Computed values

amorphous HfO2, interstitial N, mean over sites
functional: HSE06 hybrid DFT
remark: this method failed its lab check; a learned potential made the glass
defect U_eff, charge state 0: -0.05 eV
defect U_eff, charge state -1: 1.01 eV
defect U_eff, charge state -2: -0.89 eV